crystal, space group, theory, mean atomic volume [Å³ per atom]
LaZnSi, No. 119, MACE-MPA-0 (machine-learned potential), 22.4
Ti2V2Au, No. 139, LAK, 16.0